4H-SiC in P63mc, interstitial Si, net spin 0 μB at charge +4 and 1 μB at charge +3, in a metastable form at charge +3 by DD-r²SCAN (remark: one charge is never the lowest (negative U); an unsure charge correction) → (4+/3+) defect level above the top of the valence band 1.94 eV, (4+/3+) defect level below the bottom of the conduction band 1.57 eV
α-cristobalite SiO₂(101) with single silanols (one OH per surface Si) at 4.9 per nm², reaction O-MoCl4* + HCOOH → O-MoCl3(O2CH)* + HCl (co-reactant's ligand exchange; following O-H* + MoCl5 → O-MoCl4* + HCl; the grafted Mo is bonded to one O of the surface), 1.63 nm² cell by transition-state theory on HSE06-D3(BJ)//r²SCAN+rVV10 (remark: r2SCAN+rVV10 missed its lab check on barriers; a lower path may exist) → lg(r/s⁻¹) per free surface site, gas → TS, 1 Torr, 100 °C -0.1, lg(r/s⁻¹) per free surface site, gas → TS, 1 Torr, 200 °C 0.1, lg(r/s⁻¹) per free surface site, gas → TS, 1 Torr, 300 °C 0.4, lg(r/s⁻¹) per free surface site, gas → TS, 1 Torr, 400 °C 0.5, log10 of the rate coefficient in s⁻¹ for crossing the barrier out of the adsorbed state at 100 °C 2.2, log10 of the rate coefficient in s⁻¹ for crossing the barrier out of the adsorbed state at 200 °C 4.5
an O vacancy with added 2 H near the interface of amorphous Al2O3 on amorphous InGaZn4O7, 6.4 Å into the amorphous InGaZn4O7 from interface 1 by HISS (remark: one site in one model; a metastable level in HSE06; the same calculation in HSE06 missed its lab check) → trap energy E_T − E_V for the +1/0 transition, with respect to the a-InGaZn₄O₇ valence band 2.33 eV
the gas-phase dissociative electron attachment e⁻ + n-C4H10 → nPr⁻ + CH3, parent molecule: butane by B2GP-PLYP-D3(BJ)//ωB97X-D3(BJ) (remark: not checked against measurements) → thermodynamic threshold (T = 0 K) 3.79 eV
SrTiO₃ (perovskite), (111) film clamped to the lattice of LaNiO3, space group C2/m, pseudocubic axes a ≤ b ≤ c, single domain at 0 K and fixed strain by DFT (PBEsol) (remark: the same calculation in r2SCAN+rVV10 missed its lab check; a very soft mode makes the permittivity uncertain normal to the film; functionals disagree over twofold along one direction; omits the quantum motion that keeps real SrTiO3 non-polar) → average static dielectric constant 373, static relative permittivity along the film normal 600, zero-frequency relative permittivity along a 372, ε_b(0) 373, static relative permittivity along the c axis 373
SrHfO₃ (perovskite), (111) film at -2% biaxial strain, space group P21/c, pseudocubic axes a ≤ b ≤ c by PBEsol on r²SCAN+rVV10 geometries (remark: not checked against measurements) → average Born effective charge of Sr along the a axis 2.47 e, mean Born effective charge Z*_bb of Sr 2.52 e, average Born effective charge of Sr along the c axis 2.52 e, average Born effective charge of Hf along the a axis 5.75 e, mean Born effective charge Z*_bb of Hf 5.71 e, average Born effective charge of Hf along the c axis 5.71 e
thermal atomic layer deposition of Mo on the (110) face of molybdenum from bis(cyclopentadienyl)molybdenum(IV) dihydride and then H₂O₂, doses: 10 Pa for 2 s then 100 Pa for 10 s, with 5 s purges by a mean-field microkinetic model on optB88-vdW//rev-vdW-DF2 (worse than guessing on published processes) (remark: this model missed its lab check; the model has no sink for the precursor's carbon, so any that stays limits growth; saturation is unsure, as dense layers rebuild the surface; no growth of Mo, with solid MoO2 favoured; that may be false, as this functional puts deposition too far uphill) → net GPC (Mo, 100 °C) 0.00 atoms/nm²
second transition state for Si–O bond cleavage in Si(OH)₃-OSiF₃ (SiO₂ cluster model) by H₃PO₄ in aqueous solution, 3 further explicit waters, etchant at 1 mol/L, associative path; at this point: Si-O breaks and H transfer by B3LYP-D4/C-PCM → r(Si–O_leaving) 2.271 angstrom, imaginary frequency magnitude 160 cm-1
gas-phase dissociation SiMe3(CH2tBu)⁺ → SiMe2(CH2tBu)⁺ + CH3 by ωB97M-V//ωB97X-D3(BJ) (remark: not checked against measurements) → dissociation energy at 0 K 1.02 eV
amorphous SiO2 on amorphous InGaZnO4 (model 2), In atom (bonded to 5 O at 2.07 to 2.23 Å; 4.9 Å into the amorphous InGaZnO4 from the interface) in a stack by HSE06 hybrid DFT (remark: one small model of the interface) → IAO partial charge on In in the ground state 1.23 e
the reaction PF2* → PF* + F* on Al/Ir-terminated IrAl(110) by harmonic transition-state theory on r²SCAN+rVV10//rev-vdW-DF2 (remark: the same calculation in rev-vdW-DF2 missed its lab check on barriers; an adsorbate has partly split; the saddle has no imaginary mode on a rigid slab; an earlier saddle may be higher) → log10 of the reverse rate coefficient in s⁻¹ per surface site at 300 °C, for unit coverages of the reacting species 12.2
rubidium–rhodium neutral-atom pair in isolation, lowest electronic state found, relative to the separate atoms by scalar-relativistic ωB97M-V (remark: not checked against measurements) → pair interaction energy at an interatomic distance of 2.2 Å -0.722 eV